With r²SCAN+D4, we obtain for BiClO2Zn [Pmmn] a V/N of 17 Å³/atom.
Calculations on sodium lanthanum sulfide [P2/m] with r²SCAN yield a V/N of 25 Å³/atom.